Computed values

compound, space group, case, theory, surface energy relative to the bulk and H2 molecules [J/m²]
SiGe (10-10) surface, "R-3m, rhombohedral", "d_slab = 6.9 Å, hydrogen termination", MACE-MPA-0 (machine-learned potential), 0.311
α-Sn (111) surface, "Fd-3m, cubic", "d_slab = 3.8 Å, hydrogen termination", PBEsol, 0.357